First-principles data

When the surface reaction CH$_{2}$CH$_{2}$I_ads → C$_{2}$H$_{4}$_ads + I_ads on single-crystal Ir(111) is calculated with harmonic transition-state theory on rev-vdW-DF2 (remark: this method missed its lab check on barriers), the log10(k$_{f}$/s⁻¹) at 200 °C is 13.0, the log10(k$_{f}$/s⁻¹) at 300 °C is 13.1, the log10(k$_{f}$/s⁻¹) at 400 °C is 13.1 and the log10 of the reverse rate constant in s⁻¹ at 300 °C, per site at unit coverages is 0.2.

We ran RPBE-D3//r²SCAN+rVV10 on HCOOH/a-InGaZnO$_{4}$, clean amorphous surface (coverage 0.86 per nm², reacted: split into CHO2 (on In and Zn) and H (on O), 1 O-H bond opened) (remark: not checked against measurements; one small patch, and a learned potential made the glass; other products may be lower) and found that its energy of reactive adsorption from the gas phase, negative for exothermic adsorption is -1.83 eV.

We ran r²SCAN+rVV10 on H2O adsorbed on diamond(100)-(2×1), with one H on each dimer atom (coverage 0.99 per nm², intact) and found that its d$_{min}$(H_ads···H_surf), nonbonded is 2.16 Å and its maximum adsorption-induced O–H bond length change is 0.002 Å.

We ran HSE06 on r²SCAN+rVV10 geometries on N in place of O at the 180° domain wall on (100) in polar orthorhombic (Pca21) HfO2 (with the tetragonal pattern reversed and the polar layers in register, charge -1, defect at (0.25, 0.25, 0.25) of the non-polar parent's cell, 4-fold O site, one defect per 51 Å² of wall, wall moving with oxygen crossing the cation plane) (remark: not checked against measurements) and found that its total barrier to moving the same area of domain wall with no defect present is 0.097 eV.

We ran PBEsol on r²SCAN+rVV10 geometries on a shorted capacitor of polar (Pca21) Hf0.5Zr0.5O2 (001) between Ir(001) electrodes (8 cation planes thick, ordered alloy, fcc Ir strained to fit the film, abrupt single-domain model, polarization counted from cubic fluorite) (remark: not checked against measurements; the electrode is strained by up to 7.4%; an electrode reconstructed) and found that its out-of-plane electric field E$_{z}$ inside the film (negative if antiparallel to P) is 2.5 MV/cm.

When H interstitial in amorphous In-Ga-Zn-O (In:Ga:Zn = 2:1:1) (N = 171 atoms, sample 7) is calculated with r²SCAN + transition-state theory (remark: a learned potential made the glass; the activation energy is too high, to judge by measurements), the activation energy for defect diffusion (charge +1, 100–400 °C) is 1.15 eV and the base-10 logarithm of the diffusivity prefactor D$_{0}$ in cm²/s in the +1 charge state, 100–400 °C is -0.8.

We ran CCSD(T)//ωB97X-D3(BJ) on the gas-phase dissociative ionization e⁻ + CH2SiMe3 → CH3Si(CH)(CH3)2 + H⁺ + 2 e⁻ (parent molecule: trimethylsilylmethyl radical) (remark: not checked against measurements) and found that its thermochemical onset at 0 K is 17.96 eV.

We ran LAK + Landauer transport on the Σ11 (113)[1-10] symmetric tilt grain boundary in rock-salt HfN (remark: the same calculation in r2SCAN missed its lab check on pure metals' clean boundaries) and found that its AR is 5.44 fΩ m², its average reflection probability R is 85.9 % and its specific Landauer conductance (per unit area) is 0.1578 ×10¹⁵ S/m².

We ran ωB97M-V//ωB97X-D3(BJ) on the gas-phase ligand exchange SiCl4 + AlH(CH3)2 → SiHCl3 + Al(CH3)2Cl (remark: not checked against measurements) and found that its relative enthalpy ΔH of the singlet TS in step 2 of 2 at 298 K (separated reactants as zero) is -3.8 kJ/mol.

We ran RPBE ΔSCF on r²SCAN+rVV10 geometries on a C atom (in C10H9Co2O4; bonded to C and 2 Co, and to 2 Ru of the surface) of reacted dicobalt hexacarbonyl tert-butylacetylene (split into C10H9Co2O4 (on Al and Ru), 2 × CO (on Ru) and H (on Ru)) on bare RuAl (110) substrate (surface coverage 1.00 nm⁻²) (remark: not checked against measurements; other products may be lower) and found that its core-level C 1s binding-energy shift (relative to C bonded to H, C and 2 Co in gaseous CCTBA, after adding the adsorbate-free surface's work function) is -1.38 eV.

We ran r²SCAN-D4//ωB97X-D3(BJ) on the reaction RhCl(PF3)(g) → Rh(PF3)(g) + Cl(g) (remark: not checked against measurements; a ground state's spin is unsure) and found that its ΔE$_{diss}$(0 K) is 3.39 eV.

We ran DFT (r2SCAN) on substitutional Mo on the Hf site (Mo$_{\mathrm{Hf}}$) in m-HfO$_{2}$ (μ$_{tot}$(q = +2) = 0 μB, μ$_{tot}$(q = +1) = 1 μB) (remark: such values missed their lab check) and found that its PL FWHM (0 K, electron capture, initial charge +2) is 0.53 eV.

When substitutional Ca on the C site (Ca$_{\mathrm{C}}$) in 4H-SiC (substitution at the 2b Wyckoff site, 4-fold coordinated by silicon, mean distance 1.88 Å, chemical potentials set to those of the pure elements) is calculated with hybrid DFT (HSE06) (remark: not checked against measurements), the formation energy E$_{f}$ of the defect with charge 0 for a Fermi level at the top of the valence band is 10.71 eV, the formation energy E$_{f}$ of the defect with charge -1 for a Fermi level at the top of the valence band is 13.30 eV and the formation energy E$_{f}$ of the defect with charge -2 for a Fermi level at the top of the valence band is 16.31 eV.

We ran harmonic transition-state theory on optB88-vdW//rev-vdW-DF2 on the reaction Ru(cymene)(chd)* → Ru(chd)* + cymene* on Ru(0001) (chd: 1,3-cyclohexadiene, cymene: p-cymene) (remark: the same calculation in rev-vdW-DF2 missed its lab check on barriers; the path may rise further; only an estimate, as no saddle converged) and found that its log10(k$_{f}$/s⁻¹) at 200 °C is 2.9, its log10(k$_{f}$/s⁻¹) at 300 °C is 4.6, its log10(k$_{f}$/s⁻¹) at 400 °C is 5.8, its log10 of the reverse rate constant in s⁻¹ at 300 °C, per site at unit coverages is -18.1 and its log10 of the probability of reaction per surface impingement from the gas at 300 °C is 0.0.

When MgAu2Ga (P63/mmc) ((0001) top surface, current in that plane and perpendicular to [11-20], single crystal with fully diffuse surfaces) is calculated with r²SCAN + a Boltzmann size-effect model (remark: not checked against measurements; its bulk resistivity comes from a calculation that missed its lab check), the 295 K resistivity of a 5 nm-thick film is 13.6 uOhm cm, the 295 K resistivity of a 10 nm-thick film is 10.2 uOhm cm and the 295 K resistivity of a 20 nm-thick film is 8.30 uOhm cm.

When one Hf atom on suspended graphene with a H-saturated double vacancy, each of its 4 edge atoms bearing one H (adsorbed state, 74-atom supercell of the sheet) is calculated with r²SCAN+rVV10, the E$_{vac}$ − E$_{F}$ on the atom's side is 3.69 eV.

When a Zn atom (neighbours O at 1.95, 1.96, 2.04 and 2.25 Å; nearest metal Zn at 2.64 Å; 1.75 Å from the defect) at an O vacancy (charge +1; the missing O was bonded to 2 In and 1 Zn; nearest metals Zn at 1.8 Å, In at 2.2 Å, In at 2.3 Å, Zn at 3.2 Å and Zn at 3.3 Å) in amorphous In-Zn oxide (In:Zn = 1:3) is calculated with LAK on r²SCAN geometries (remark: a learned potential made the glass; it may ionize in a larger cell; this form is never the stable one in HSE06), the spin-up minus spin-down s-electron count in the atomic PAW sphere is 0.001 electrons, the on-site p spin magnetisation within the PAW radius is 0.006 electrons and the d-projected spin population within the atomic PAW sphere is 0.014 electrons.

We ran r²SCAN+rVV10//rev-vdW-DF2 on SiH2I2 adsorbed on Si-terminated IrSi(011) (axes b < a < c) (remark: the same calculation in rev-vdW-DF2 missed its lab check on binding energies; some starts fell apart, so it may be short-lived) and found that its G$_{ads}$ (harmonic), 10 Pa, 200 °C is 0.41 eV, its G$_{ads}$ (harmonic), 10 Pa, 300 °C is 0.67 eV and its G$_{ads}$ (harmonic), 10 Pa, 400 °C is 0.92 eV.

When an additional H atom in a-Pd$_{80}$Si$_{20}$ (single-cell value without ZPE, topmost saddle of the optimal percolation path, neighbors Pd (1.74 Å), Pd (1.75 Å), Pd (1.82 Å)) is calculated with RPBE on rescaled r²SCAN geometries (remark: the same calculation in r2SCAN missed its lab check on diffusion barriers; for H in metallic glasses such barriers are mostly above the measured ones; a learned potential made the glass), the overall activation barrier per atom for permeation from H$_{2}$ in the gas phase is 0.33 eV and the diffusion energy barrier is 0.33 eV.

We ran PBE0-D3(BJ)//ωB97X-D3(BJ) on the gas-phase reaction SiCl3(CH2CH2CH3) + Si(NH2)(OSiH3)3 → Si(OSiH3)3(NHSiCl2(CH2CH2CH3)) + HCl (second reactant: a molecular model of an amino group on oxide; surface modeled: silicon oxynitride) (remark: not checked against measurements) and found that its ΔH$_{r}$(T = 298 K) is 5.1 kJ/mol.

We ran BEEF-vdW on rev-vdW-DF2 geometries on an ordered monolayer of the phosphonic acid C4H11O3P (R-PO(OH)2 → RPO3H* + ½ H2, R = butyl) on clean Ta(110) (surface density 3.72 molecules per nm², 2 in each cell) (remark: not checked against measurements) and found that its monolayer formation energy per molecule from the uncoated substrate and the vapor (negative values favorable) is -2.77 eV and its substrate workfunction (WF) before SAM deposition is 5.00 eV.

We ran r²SCAN on r²SCAN+rVV10 geometries on the reaction Si-C + HF → Si-F + H-C of one molecule with one Si-C bond in amorphous SiOCN with 11% H (modelled as Si40O40N18C10H14) (at one 1.88 Å bond picked as typical, with the attacked Si bonded to 2 O, 1 N and 1 C, and the leaving C to 2 H and 2 Si at angles of 106°, 106° and 129° to the bond) (remark: the same calculation in r2SCAN+rVV10 missed its lab check on reaction energies; the glass is a bond-switching model) and found that its net reaction energy E$_{rxn}$ (reference: molecule in vacuum and empty glass matrix, negative values favorable) is -0.32 eV.

We ran r²SCAN+rVV10 on a surface Al atom (bonded to 3 O, and to F of the adsorbate; 0.3 Å above the adsorbate-free surface's top heavy atom) beside intact adsorbed ClF3 on Al$_{2}$O$_{3}$(0001) (α phase, clean surface) (surface coverage 0.73 nm⁻²) (remark: at best metastable, as a reacted form is lower) and found that its smallest bond length d(Al–O) is 1.71 Å, its d$_{max}$(Al–O) is 1.73 Å and its r(Al_surf–F_ads) is 1.83 Å.

We ran DFT (r2SCAN) on an extra H atom in amorphous W2N (in one cell, at the most stable site, with nearby atoms N 1.02, N 2.17, N 2.42 Å away) (remark: a learned potential made the glass) and found that its vibrational frequency ν$_{min}$ of H (lowest of 3 modes, fixed host) is 764 1/cm, its rigid-host ν$_{vib}$(H) for the middle of the three modes is 880 1/cm and its ν$_{max}$ of the three H modes (host fixed) is 3275 1/cm.

When polar o-phase HfO$_{2}$ with Ce on 6.25% of cation sites, the dopants occupying neighbouring cation planes one after another, perpendicular to the Pca2_1 c axis (polarization flipped uniformly in a stress-free Hf$_{30}$Ce$_{2}$O$_{64}$ cell, Pbcm route with oxygen moving to the other side of the cation planes) is calculated with DFT-PBEsol (remark: the same calculation in r2SCAN+rVV10 missed its lab check; real films switch at far lower fields), the forward-switching intrinsic E$_{c}$, from the steepest gradient of the energy–polarization path is 17.0 MV/cm and the E$_{c}$,int from the path's maximum slope, backward direction is 17.0 MV/cm.

We ran r²SCAN-D4//ωB97X-D3(BJ) on the gas-phase dissociative electron attachment e⁻ + Hf(SiH3)Cl3 → Hf(SiH3)Cl2 + Cl⁻ (remark: not checked against measurements) and found that its thermochemical onset at 0 K is 1.90 eV.

When the reaction SiFClBrI(g) → SiFBrI(g) + Cl(g) is calculated with CCSD(T)//ωB97X-D3(BJ) (remark: not checked against measurements), the ΔE$_{diss}$(0 K) is 4.61 eV.

When substitutional Te on the O site (Te$_{\mathrm{O}}$) in alpha-quartz SiO$_{2}$ (spin state with total moment 2 μB for defect charge +2 and 1 μB for defect charge +1, metastable form of the defect at charge +2) is calculated with DD-r²SCAN (remark: one vibration describes it poorly; such values missed their lab check), the S (q = +2, from the q = +1 geometry) is 45, the effective vibrational quantum ħΩ at charge +2 along the generalized coordinate Q between charge states +2 and +1 is 52 meV, the S (q = +1, from the q = +2 geometry) is 44, the effective vibrational quantum ħΩ at charge +1 along the generalized coordinate Q between charge states +2 and +1 is 31 meV and the spectral width of the emission at T = 0 K (h⁺ capture, initial q = +1) is 0.52 eV.

We ran DFT-PBEsol on randomly placed Al atoms on Rh sites in Rh (Fm-3m) (5.8 per 100 lattice sites) and found that its Fermi-level DOS per atom is 1.2 states/(eV atom).

When CH$_{3}$/θ-CuAl$_{2}$(001) (Al-terminated) is calculated with RPBE//rev-vdW-DF2 (remark: the same calculation in rev-vdW-DF2 missed its lab check on binding energies), the G$_{ads}$ (harmonic), 10 Pa, 200 °C is -0.79 eV, the G$_{ads}$ (harmonic), 10 Pa, 300 °C is -0.57 eV and the G$_{ads}$ (harmonic), 10 Pa, 400 °C is -0.35 eV.

When an O atom (bonded to 3 In and 1 Zn; 3.34 Å from the defect) at an O vacancy (charge +2; the missing O was bonded to 3 In and 1 Zn; nearest metals In at 2.3 Å, In at 2.7 Å, Zn at 2.7 Å, In at 2.8 Å and In at 3.4 Å) in amorphous oxide with a metal composition of In:Ga:Zn = 5:1:3 is calculated with DFT (r2SCAN) (remark: not checked against measurements; a learned potential made the glass; includes a lasting rearrangement of the glass; without the cell's charged background, about 0.2 eV higher per unit of positive charge; with the core hole its sign may differ), the O 1s binding energy shift in the initial-state approximation, relative to the O mean in the pristine film is 0.15 eV and the O 1s BE shift (initial state only, same atom, defective minus pristine) is -0.10 eV.

When the electron-attachment-induced cleavage of vapor-phase CBr$_{3}$ into neutral CBr$_{2}$ and the atomic bromine anion is calculated with ωB97M-V//ωB97X-D3(BJ) (remark: not checked against measurements), the thermochemical onset at 0 K is -1.00 eV.